First-principles data

formula & system & functional & remark & nearest-neighbor Sc-F distance (charge state 0) [Å] & off-centre displacement of the Sc atom at charge 0 [Å] & nearest-neighbor Sc-F distance (charge state -1) [Å] & off-centre displacement of the Sc atom at charge -1 [Å] \\
\hline
rhombohedral aluminum trifluoride & Sc at the Al position (ScAl) & HSE06 & this charge state isn't settled & 1.97 & 0.00 & 2.06 & 0.00 \\